Simulation summary

crystal & symmetry & system & method & Cl–Ga distance for the 2 nearest Ga atoms among the neighbors of Cl and of its initial site [angstrom] & interatomic distance between Cl and the 3rd through 4th nearest of the gallium atoms neighboring it or its unrelaxed position [angstrom] \\
\hline
zinc-blende GaP & F-43m & Cl on P's site, neutral, Cl relaxed off the site & DFT (r2SCAN) & 2.38 & 2.90 \\